Simulation summary

clean copper (111) surface, reaction [C4H9S]* + TiI4 → I* + [C4H9S]TiI3 at a full inhibitor layer of butanethiol (bound by BuSH → C4H9S* + ½ H2; 6.1 per nm²), 1.48 nm² cell
functional: r²SCAN+rVV10
remark: an inhibitor lifts off the surface, over an unknown barrier; includes a rearrangement of the surface
reacting Ti–S bond distance at the saddle point: 2.26 Å
reacting Ti–I bond distance at the saddle point: 4.08 Å
reacting I–Cu bond distance at the saddle point: 6.95 Å